Crystal; Symmetry; Case; Method; Remark; Result
unmodified rhenium (0001); -; ordered monolayer of the amine C8H19N (R-NH2 → RNH2*, R = octyl), 4.36 molecules/nm², 2 per cell; r2SCAN+rVV10 on rev-vdW-DF2 geometries; not checked against measurements; "reaction energy per molecule relative to the uncoated surface and gas-phase molecules (negative = favorable) -1.64 eV; work function Φ of the uncoated substrate 5.17 eV"
decomposition of surface-bound MoO₂Br₂ to surface-bound MoO₂Br and Br on Mo(110) with 23.2 coadsorbed B atoms per nm²; -; supercell area of 1.12 nm²; optB88-vdW//rev-vdW-DF2; "the same calculation in rev-vdW-DF2 missed its lab check on clean surfaces' barriers; a ligand has nearly left the adsorbed molecule; the saddle has no imaginary mode on a rigid slab"; reaction barrier measured from the adsorbed reactant 0.07 eV
monoclinic HfO2; P21/c; In on Hf's site next to N on O's site, charge +3, spin 1/2, on the O site with 3 Hf at a mean 2.08 Å, about C1 symmetry, nucleus: O with 1 N at 1.34 Å, 2 Hf at 2.23 to 2.50 Å and 1 In at 2.25 Å, 1.34 Å from the atom with the most spin; r2SCAN on HSE06 geometries; in a test radical the isotropic part was over 25% off the all-electron value; "isotropic part of the ¹⁷O hyperfine tensor -29.6 MHz; A_dip(¹⁷O) (A∥ = A_iso + 2A_dip) -31.3 MHz"
In solute at the Σ5(310)[001] STGB in fcc Ir; -; 1 solute atom per 0.94 nm²; r²SCAN; not checked against measurements; free surface segregation energy E_seg (bulk Ir substitutional reference, most stable site on either fracture surface, exothermic negative) -2.69 eV
luzonite Ga3AlAs4; P-43m; Re on Ga's site, an ordered alloy; r²SCAN; -; "nearest-neighbour distance dNN of Re (neighbour: As), charge +2 2.41 Å; off-centre displacement of the Re atom at charge +2 0.02 Å; nearest-neighbour distance dNN of Re (neighbour: As), charge +1 2.42 Å; off-centre displacement of the Re atom at charge +1 0.01 Å; nearest-neighbour distance dNN of Re (neighbour: As), charge 0 2.41 Å; off-centre displacement of the Re atom at charge 0 0.01 Å"
adsorbed Zn2 cluster on an α-cristobalite SiO₂(101) slab with areal densities of 2.4 nm⁻² for OSi(CH3)3 and 2.4 nm⁻² for OH; -; most stable configuration found, no reaction with the surface; r2SCAN+rVV10; "this method missed its lab check; may include a change of the surface itself; an atom lies within the surface; the flat form isn't level"; "energy per metal atom referenced to the bulk phase of the metal 1.45 eV; binding energy per atom relative to free atoms (positive = bound) 0.24 eV"
8-formula-unit perovskite BaTiO₃ supercell with 1 K for Ba and 1 Nb for Ti; -; one fully relaxed SQS supercell, Cm symmetry, apc ≤ bpc ≤ cpc; GGA-PBEsol; the same calculation in PBEsol on the r2SCAN+rVV10 structure missed its lab check; "ion-clamped dielectric constant in the a direction 5.95; ε^∞_bb 5.95; c-axis electronic dielectric constant 5.90"
Ga₂O₃ (amorphous); -; Ga atom (bonded to 5 O at 1.84 to 1.98 Å), non-defective cell, melt-quench realization 7; r2SCAN with semicore states; "such values missed their lab check; a learned potential made the glass"; nuclear quadrupole coupling constant C_Q of ⁷¹Ga -18.4 MHz
reaction Ru(cyclo[CCHCHCHCH])(Cp)* → Ru(Cp)* + cyclo[CCHCHCHCH]* on Ru(10-11); -; -; harmonic transition-state theory on optB88-vdW//rev-vdW-DF2; "the same calculation in rev-vdW-DF2 missed its lab check on barriers; an adsorbate's ring lies on the surface, and has nearly left its metal"; "decadic logarithm of the forward rate coefficient in s⁻¹ at 200 °C 6.5; decadic logarithm of the forward rate coefficient in s⁻¹ at 300 °C 7.6; decadic logarithm of the forward rate coefficient in s⁻¹ at 400 °C 8.4"
the reaction Rh(EtCp)(cod)* → Rh(cyclo[CH2CH2CHCHCH2CHCHCH])(EtCp)* + H* on Rh(111) precovered with 5.7 CO per nm²; -; 1.57 nm² cell, cod: 1,5-cyclooctadiene; optB88-vdW//rev-vdW-DF2; "the same calculation in rev-vdW-DF2 missed its lab check on clean surfaces' barriers; the barrier may be too high, as the path starts above the reactants' lowest state"; "reaction barrier measured from the adsorbed reactant 0.89 eV; ΔΔE_TS (covered − clean, each vs. gas phase) -0.87 eV"
clean Si₀.₅Ge₀.₅(001)(2×1); -; band of the umbrella of SiH3 bonded to Si (one mode per cell) at the reacting site after the step Si2H6(g) → Si2H5* + H* (at the two atoms of one dimer (bare Si and bare Si)), 2.5 nm² surface cell; GGA-PBEsol; the product may have lower forms; harmonic frequency 798 cm⁻¹
a-GaZnO (Ga:Zn = 5:1); -; "O atom (bonded to 2 Ga and 1 Zn; 3.48 Å from the defect) at interstitial H (charge -1; as H on metal; nearest metals Ga at 1.6 Å, Ga at 1.6 Å, Ga at 2.9 Å, Ga at 3.0 Å and Ga at 3.3 Å)"; HSE06 on r2SCAN geometries; "such values missed their lab check; a learned potential made the glass; usually not the lowest form at this charge"; nuclear quadrupole coupling constant C_Q of ¹⁷O 6.29 MHz
amorphous In-Ga-Zn-O (In:Ga:Zn = 1:2:1); -; "O atom (bonded to 1 In and 2 Ga; 3.71 Å from the defect) at an O vacancy holding one H (charge -1; as H on metal; the missing O was bonded to 1 In, 1 Ga and 1 Zn; nearest metals In at 1.6 Å, Zn at 1.9 Å, Ga at 2.1 Å, Ga at 3.1 Å and Ga at 3.3 Å)"; r²SCAN; "not checked against measurements; a learned potential made the glass; it may ionize in a larger cell; metals trap two of the electrons, and in HSE06 such forms are almost never as stable as charge +1; includes a lasting rearrangement of the glass; without the cell's charged background, about 0.2 eV higher per unit of positive charge; with the core hole its sign may differ"; "ΔEB(O 1s, initial state) with respect to the pristine-film O average 0.24 eV; initial-state O 1s core-level binding energy shift relative to the same atom in the defect-free structure -0.04 eV"
AlAs; F-43m; in uniaxial strain normal to (100), lateral lattice held; r²SCAN; not checked against measurements; "ideal strength under uniaxial strain (first maximum of the true stress) 24.8 GPa; engineering strain at the peak of the tensile stress–strain curve 36 %; ideal strength divided by the uniaxial-strain modulus 0.212"
HF-modified α-Al₂O₃(1-102) (12.3 molecules/nm² adsorbed on the bare surface); -; removal of one surface atom as AlF3(g), 1.22 nm² supercell; HSE06//r2SCAN+rVV10; "not checked against measurements; a rebuilt layer, which a real surface needn't reach; an upper bound"; E_rem, lowest value among the sites found, any ligands sourced from the surface 2.16 eV
amorphous In-Ga-Zn-O (In:Ga:Zn = 10:1:1); -; "In atom (bonded to 5 O; 2.56 Å from the defect) at interstitial H (charge -1; as a hydroxyl; nearest metals Ga at 2.4 Å, In at 2.6 Å, In at 2.7 Å, In at 2.7 Å and In at 3.2 Å)"; r²SCAN; "not checked against measurements; a learned potential made the glass; metals trap two of the electrons, and in HSE06 such forms are almost never as stable as charge +1; includes a lasting rearrangement of the glass; without the cell's charged background, about 0.2 eV higher per unit of positive charge; with the core hole its sign may differ"; "ΔEB(In 1s, initial state) with respect to the pristine-film In average 0.25 eV; initial-state In 1s core-level binding energy shift relative to the same atom in the defect-free structure 0.19 eV"
the reaction CCHCHCCHC* → CHCCHCHC* + C* on Mo/Si-terminated tetragonal MoSi2(110); -; -; RPBE//rev-vdW-DF2; not checked against measurements; energy change of the surface reaction, each species adsorbed on its own 0.35 eV
bare zinc-blende ZnS(110); -; "C atom (bonded to 3 H and Si; one of 3 alike) of intact adsorbed SiMe3Cl, coverage 0.82 per nm²"; PBEsol ΔSCF on r2SCAN+rVV10 geometries; not checked against measurements; core-level shift (CLS) of C 1s relative to the C atom with 3 H and one Si as nearest neighbors in the free Me3SiCl molecule -0.09 eV
a-InGaO (In:Ga = 3:1); -; "O atom (bonded to 2 In and 1 Ga; 2.66 Å from the defect) at interstitial H (charge +1; as a hydroxyl; nearest metals Ga at 2.2 Å, In at 2.6 Å, In at 2.6 Å, In at 2.7 Å and In at 2.7 Å)"; r²SCAN; "such values missed their lab check; a learned potential made the glass"; "nuclear quadrupole coupling constant C_Q of ¹⁷O 4.47 MHz; ηQ 0.29"
hydroxylated m-ZrO₂(-111) at a bridging OH coverage of 4.5 nm⁻²; -; "F atom (bonded to N; one of 3 alike) of intact adsorbed NF3, adsorbed at an areal density of 0.75/nm²"; PBEsol ΔSCF on r2SCAN+rVV10 geometries; "not checked against measurements; at best metastable, as a reacted form is lower; less sure, as electrons probably drifted into a level that the hole pulls down"; F 1s core-level shift (CLS) from the line of F bound to N in gas-phase NF₃ -1.55 eV
Si on Ta's site in amorphous Ta39Al14N47; -; mean over sites; r²SCAN; a learned potential made the glass; "Si Bader charge 1.33 e; Si Bader volume 10.5 Å3; atomic magnetic moment of Si 0 Bohr magnetons; shortest Si–X distance (X = any atom) 1.82 Å"
2H-AlN; -; (B_{Al} + B_{Al}) complex, q = -1, S = 1/2, approximately C1 symmetry; DD-PBE0 on HSE06 geometries; this charge is never the stable one; "N↑ − N↓ summed over all Al atoms 0.28 electrons; N↑ − N↓ summed over all B atoms 0.47 electrons; N↑ − N↓ summed over all N atoms 0.25 electrons"
anatase TiO₂; -; N_{O}, spin state with total moment 0 μB for defect charge +7 and 1 μB for defect charge +6; DD-r2SCAN; "it has rearranged away from the named sites; the same atoms are lower as another defect; one charge is never the lowest (negative U); an unsure charge correction; the host also self-traps holes; such values missed their lab check"; E_abs for hole photoemission to the valence band from q = +7 (vertical) 3.68 eV
3C-SiC; F-43m; Re on C's site, charge +1, 2 unpaired electrons, Re relaxed off the site, no free-carrier scattering, 1e20 defects/cm³, 300 K, relaxation-time approximation; r2SCAN + T-matrix and Boltzmann transport; "this method missed its lab check on dopants that give free carriers; the defect's scattering is probably a little low; leaves out scattering by the defect's spin or reorientation"; "cut-off frequency below which phonon modes account for 50% of the lattice heat conduction 2.1 THz; MFP at the 50% point of the phonon thermal conductivity accumulation function 570 nm"